{"formula": "SiH3N(CH3)2 adsorbed on Si-terminated MnP-type RhSi(011) (axes b < a < c) precovered with 7.6 Cl per nm²", "case": "1.58 nm² cell", "xc": "RPBE//rev-vdW-DF2", "remark": "the same calculation in rev-vdW-DF2 missed its lab check on clean surfaces; the layer rearranges into a higher form than its reference, and a lower one may exist", "adsorption energy, with more negative values meaning stronger binding [eV]": 1.29}
{"formula": "amorphous In-Ga-Zn oxide (In:Ga:Zn = 2:1:3)", "case": "O atom (neighbours Zn at 1.85 Å (which has 4 O), Zn at 1.91 Å (4 O), Zn at 1.94 Å (4 O); 3.01 Å from the defect) at an O vacancy holding one H (charge -1; as H on metal; the missing O was bonded to 2 In, 1 Ga and 1 Zn; nearest metals In at 2.0 Å, In at 2.2 Å, Zn at 2.5 Å, Ga at 3.0 Å and Zn at 3.1 Å)", "xc": "LAK ΔSCF on r2SCAN geometries", "remark": "not checked against measurements; a learned potential made the glass; metals trap two of the electrons, and in HSE06 such forms are almost never as stable as charge +1; without the cell's charged background, about 0.2 eV higher per unit of positive charge", "EB(O 1s) − ⟨EB(O 1s, defect-free film)⟩ [eV]": -0.63}
{"formula": "Sb diffusion along the Σ5 (310)[001] symmetric tilt grain boundary in fcc Rh", "xc": "DFT (PBEsol)", "remark": "the same calculation in r2SCAN missed its lab check", "[1-30] diffusion activation energy, migration plus any defect formation [eV]": 1.86}
{"formula": "wurtzite ZnO", "sg": "P6_3mc, #186", "case": "P(O), net magnetization 0 μB (q = +7), 1 μB (q = +6)", "xc": "HSE06 hybrid DFT", "remark": "it has rearranged away from the named sites; the same atoms are lower as another defect; an unsure charge correction; one vibration describes it poorly; such barriers missed their lab check, and real ones can be far lower", "classical activation energy for hole capture at charge +6, from the CC diagram [eV]": 0.37}
{"formula": "non-crystalline In-Ga oxide of metal composition In:Ga = 1:1", "case": "O atom (bonded to 1 In and 2 Ga; 3.45 Å from the defect) at interstitial H (charge +1; as a hydroxyl; nearest metals In at 2.6 Å, In at 2.6 Å, In at 3.0 Å, In at 3.4 Å and In at 3.4 Å)", "xc": "r2SCAN meta-GGA", "remark": "such values missed their lab check; a learned potential made the glass", "¹⁷O quadrupole coupling C_Q (eQV_zz/h) [MHz]": 6.78, "η (EFG)": 0.33}
{"formula": "Al–CH3CH(CH2)CH3 bond scission in adsorbed Al(CH3CH(CH2)CH3)2(EtCp) giving Al(CH3CH(CH2)CH3)(EtCp)* + CH3CH(CH2)CH3* on NiAl(100) with Al termination", "xc": "RPBE//rev-vdW-DF2", "remark": "no saddle was found on the path", "highest energy on the proposed pathway, relative to the vapour-phase reactant [eV]": -0.46}
{"formula": "bond-breaking step that turns adsorbed Al(CH3)F2 into adsorbed Al(CH3)F plus fluorine adatom on Al/Ru-terminated RuAl(110)", "xc": "r2SCAN+rVV10//rev-vdW-DF2", "remark": "the same calculation in rev-vdW-DF2 missed its lab check; the slab's lower magnetic state isn't used; the top lies below the separated reactants or products", "transition-state energy relative to the adsorbed reactant [eV]": 0.45, "TS energy vs. gas-phase reactant [eV]": -1.55}
{"formula": "pristine (010) facet of Pnma NiSi (smallest lattice constant b)", "case": "surface Ni atom (bonded to 5 Si, and to Ta of the adsorbate; 0.2 Å below the adsorbate-free surface's top heavy atom) beside intact adsorbed TaF5, θ = 0.89 nm⁻²", "xc": "RPBE ΔSCF on r2SCAN+rVV10 geometries", "remark": "its lab check passed, but had no case like this; the thin slab distorts; the surface is metastable, as it has a lower form; partly dissociated, with a bond stretched by over 18%; its calibration, in a metal, may not carry over; at best metastable, as a reacted form is lower", "Ni 2p3/2 core-level binding energy relative to EF (calibrated against one experimental peak) [eV]": 853.83}
{"formula": "MoS2", "case": "recoiling Mo atom, 2H polytype, bonded to 6 S, 150-atom cell at 0 K, at r2SCAN+rVV10's lattice, kicked about 3° off [-1010], 38° from pointing at a bonded neighbour, on a line that passes 1.5 Å from the S atom 1.9 Å ahead, one trajectory after a recoil of 42.8 eV", "xc": "r2SCAN meta-GGA", "remark": "not checked against measurements", "highest potential energy of any trajectory frame, referenced to the ideal crystal [eV]": 33.98}
{"formula": "cubic GaP", "case": "N(P)-O(P) associate, charge 0, spin 1/2, about Cs symmetry, nucleus: N with 4 Ga at 2.02 to 2.05 Å, part of the defect, 2.05 Å from the atom with the most spin", "xc": "r2SCAN on HSE06 geometries", "¹⁴N nuclear quadrupole coupling constant [MHz]": -0.35, "spin density integrated over the atom's Voronoi cell [electrons]": 0.080}
{"formula": "adsorbed Al atom (Al_ad) on free-standing monolayer 1T-SnS2", "xc": "rev-vdW-DF2", "remark": "depends on the cell's size; the adatom has sunk in, nearly as a split interstitial; the same atoms are lower as another defect; not checked against measurements", "binding energy of the free neutral atom to the sheet (positive if bound) [eV]": 3.81}
{"formula": "4H-SiC", "sg": "P6_3mc, #186", "case": "complex formed by a beryllium-on-silicon substitution and a vanadium-on-silicon substitution, 4H polytype, charge 0, spin 1/2, on the hexagonal site of Si and the quasi-cubic site of Si, about C1 symmetry, nucleus: Si with 4 C at 1.86 to 1.90 Å, 1.86 Å from the atom with the most spin, the highest in isotropic coupling's size of 3 such", "xc": "DD-PBE0 on HSE06 geometries", "spin density integrated over the atom's Voronoi cell [electrons]": 0.008}
{"formula": "cleavage of the Hf–O bond by aqueous F⁻ in the Hf(OH)3-OHf(OH)3 cluster model of HfO2", "case": "with 4 extra explicit water molecules and 1 M etchant, route where the new group first attaches to the metal", "xc": "LC-ωPBE-D3(BJ)/SMD//B3LYP-D4", "remark": "this method missed its lab check; includes the metal's uptake of water; the metal may hold too few waters; forms with a further bridge, which can be much lower, were left out", "relative Gibbs energy of the pre-reactive complex (25 °C, separated reactants as zero) [kJ mol⁻¹]": -97.7, "G(TS1) − G(separated reactants) for Hf–F formation at 25 °C [kJ mol⁻¹]": -68.0, "free energy at 25 °C of the intermediate with the bond unbroken and a new non-aqua ligand on the metal centre, relative to the isolated reactants [kJ mol⁻¹]": -141.1, "Gibbs energy of the Hf–O cleavage transition state (TS2) at 25 °C measured from the reactants at infinite separation [kJ mol⁻¹]": -81.8, "relative Gibbs energy of the post-reaction complex (25 °C, separated reactants as zero) [kJ mol⁻¹]": -121.5}
{"formula": "Si2Cl6 adsorbed on Si-terminated Mo3Si(110) precovered with 8.9 Si per nm²", "case": "1.35 nm² cell", "xc": "RPBE//rev-vdW-DF2", "remark": "the same calculation in rev-vdW-DF2 missed its lab check on clean surfaces", "adsorption energy, with more negative values meaning stronger binding [eV]": 0.42}
{"formula": "bare bixbyite Y2O3(111)", "case": "recoil ejection of O from the surface, outward normal impulse on an outermost oxygen atom bound to the surface via 3 yttrium neighbors, 1.94 nm² simulation cell at 0 K", "xc": "r2SCAN molecular dynamics", "remark": "not checked against measurements; from the kinematics of one elastic head-on hit from behind, so not a sputtering threshold", "lowest helium-ion bombardment energy capable of producing the threshold recoil [eV]": 15.4, "lowest neon-ion bombardment energy capable of producing the threshold recoil [eV]": 10.0, "lowest argon-ion bombardment energy capable of producing the threshold recoil [eV]": 12.1, "lowest krypton-ion bombardment energy capable of producing the threshold recoil [eV]": 18.4, "lowest xenon-ion bombardment energy capable of producing the threshold recoil [eV]": 25.5, "threshold electron energy for knock-on ejection [keV]": 67.6}
{"formula": "GaN(1-100) with an overlayer of SiO2", "case": "O vacancy (charge +2; 4.3 Å into the amorphous SiO2 from the interface; nearest its centre are O at 2.3 Å, O at 2.6 Å and O at 2.6 Å) in a stack", "xc": "PBEsol on HSE06 geometries", "remark": "atoms' shifts narrowly missed their lab check; one small model of the interface", "initial-state O 1s binding energy shift due to the defect, for a single atom 2.9 Å from the defect centre [eV]": 1.63, "defect-induced O 1s core-level binding energy shift (initial-state approximation, single atom at 3.0 Å from the defect centre, lower-valued of 2 groups there) [eV]": 1.21, "initial-state ΔBE(O 1s) due to the defect (single atom, higher ΔBE of 2 site types 3.0 Å from defect center) [eV]": 1.44, "initial-state Si 2p binding energy shift due to the defect, for a single atom 3.1 Å from the defect centre [eV]": 1.64, "defect-induced O 1s core-level binding energy shift (initial-state approximation, single atom at 3.1 Å from the defect centre, lower-valued of 2 groups there) [eV]": 0.82, "initial-state ΔBE(O 1s) due to the defect (single atom, higher ΔBE of 2 site types 3.1 Å from defect center) [eV]": 1.03}
{"formula": "amorphous In-Ga-Zn oxide (In:Ga:Zn = 1:1:4)", "case": "Ga atom (bonded to 5 O and 1 H; to 5 O without the defect; 1.85 Å from the defect) at interstitial H (charge -1; as H on metal; nearest metals Zn at 1.8 Å, Ga at 1.8 Å, Zn at 2.2 Å, Zn at 2.5 Å and Zn at 2.7 Å)", "xc": "r2SCAN meta-GGA", "remark": "such values missed their lab check; a learned potential made the glass; usually not the lowest form at this charge", "nuclear quadrupole coupling constant C_Q of ⁷¹Ga [MHz]": -20.0, "η (EFG)": 0.73}
{"formula": "ZnSe (F-43m) with 6.25% of the Se atoms replaced by I (1.4×10²¹ cm⁻³)", "case": "neutral dopants in a periodic supercell, undoped r2SCAN lattice parameters, without SOC", "xc": "LAK on r2SCAN geometries", "remark": "not checked against measurements", "Fermi level relative to the conduction band minimum in the rigid-band model of the undoped host with the same number of electrons [eV]": 1.238, "density of states at the Fermi energy for a rigid-band model of the pristine host with equal electron density [per eV per cm³]": 6.2e+21}
{"formula": "non-crystalline In-Zn oxide of metal composition In:Zn = 5:1", "case": "O atom (bonded to 2 In and 1 Zn at 1.92 to 2.20 Å), sample 3, generated by quenching, no defect introduced", "xc": "HSE06 on r2SCAN geometries", "remark": "such values missed their lab check; a learned potential made the glass", "¹⁷O quadrupole coupling C_Q (eQV_zz/h) [MHz]": 3.17}
{"formula": "non-crystalline In-Zn oxide of metal composition In:Zn = 1:2", "case": "Zn atom (bonded to 4 O; 3.24 Å from the defect) at interstitial H (charge -1; as H on metal; nearest metals Zn at 1.6 Å, Zn at 1.7 Å, Zn at 3.2 Å, Zn at 3.2 Å and Zn at 3.2 Å)", "xc": "r2SCAN meta-GGA", "remark": "not checked against measurements; a learned potential made the glass; usually not the lowest form at this charge; without the cell's charged background, about 0.2 eV higher per unit of positive charge; with the core hole its sign may differ", "initial-state chemical shift of the Zn 1s binding energy from its mean in the defect-free film [eV]": -0.04, "change in the atom's initial-state Zn 1s binding energy on introducing the defect [eV]": -0.03}
{"formula": "gas-phase silylation W((CH3)3CN)2(N(CH3)2)2 + Si2H6 → W((CH3)3CN)2(N(CH3)2)(SiH3) + SiH3N(CH3)2", "xc": "transition-state theory with Eckart tunneling on PW6B95-D3(BJ)//ωB97X-D3(BJ)", "remark": "not checked against measurements", "log₁₀ of the rate coefficient in cm³ molecule⁻¹ s⁻¹ at 100 °C in the high-pressure limit": -26.4, "log₁₀ of the rate coefficient in cm³ molecule⁻¹ s⁻¹ at 200 °C in the high-pressure limit": -24.3, "log₁₀ of the rate coefficient in cm³ molecule⁻¹ s⁻¹ at 300 °C in the high-pressure limit": -23.0, "log₁₀ of the rate coefficient in cm³ molecule⁻¹ s⁻¹ at 400 °C in the high-pressure limit": -22.0}
{"formula": "lead-doped R3m InGaZnO4 with a dopant concentration of 1.4×10²¹ cm⁻³ (11.1% of the gallium sites)", "case": "crystalline, Ga and Zn in distinct layers, ordered neutral dopants, lattice constants fixed at pristine r2SCAN values, SOC neglected", "xc": "r2SCAN meta-GGA", "remark": "not checked against measurements; its carriers are neither clearly free nor bound", "M_tot per dopant [μB]": 0.93, "local magnetic moment of Pb [μB]": 0.25, "magnetization on the sites adjacent to Pb [μB]": 0.50}
{"formula": "Si4O5N2 glass", "case": "reaction Si-N + HBr → Si-Br + H-N of one molecule with one Si-N bond, one site selected as typical, initial bond length 1.73 Å, attacked Si linked to 2 O and 2 N, leaving-group N to 3 Si at 123° and 125° to the bond being broken", "xc": "rev-vdW-DF2 on r2SCAN+rVV10 geometries", "remark": "the same calculation in r2SCAN+rVV10 missed its lab check on reaction energies; a learned potential made the glass; the attacked bond doesn't fully break", "net reaction energy E_rxn (reference: molecule in vacuum and empty glass matrix, negative values favorable) [eV]": 0.56}
{"formula": "Ru(CO)5/O3 thermal ALD process for Ru on Ru(0001)", "case": "doses: 10 Pa for 2 s then 100 Pa for 10 s, with 5 s purges", "xc": "a mean-field microkinetic model on optB88-vdW//rev-vdW-DF2 (worse than guessing on published processes)", "remark": "this model missed its lab check; the model has no sink for the precursor's carbon, so any that stays limits growth; unlimited, CVD-like growth from an endless supply of gas", "net Ru gain per ALD cycle at a substrate temperature of 100 °C [atoms/nm²]": 7.7, "net Ru gain per ALD cycle at a substrate temperature of 200 °C [atoms/nm²]": 4700}